Calculated properties

Calculations on gamma′-Fe4N in Pm-3m with r²SCAN yield a mean onsite force constant of the iron atoms of 169 N/m and a mean onsite force constant of the nitrogen atoms of 326 N/m.
With r²SCAN+rVV10, we obtain for CuCN2 in Cmcm a vibrational free energy at 50 K of 101 meV atom⁻¹, a vibrational free energy at 100 K of 99 meV atom⁻¹, a vibrational free energy at 200 K of 90 meV atom⁻¹, a vibrational free energy at 298 K of 74 meV atom⁻¹, a vibrational free energy at 600 K of -6 meV atom⁻¹ and a vibrational free energy at 1000 K of -163 meV atom⁻¹.
Calculations on Sr6Co3ScO12 in P1 with r²SCAN+U (remark: has imaginary modes; without LO-TO splitting) yield a highest-frequency Γ mode without LO–TO splitting of 619 cm⁻¹.
Calculations on NaGaBr4 in Pnma with r²SCAN+rVV10 yield a vibrational free energy at 50 K of 20 meV atom⁻¹, a vibrational free energy at 100 K of 12 meV atom⁻¹, a vibrational free energy at 200 K of -19 meV atom⁻¹, a vibrational free energy at 298 K of -61 meV atom⁻¹, a vibrational free energy at 600 K of -234 meV atom⁻¹ and a vibrational free energy at 1000 K of -524 meV atom⁻¹.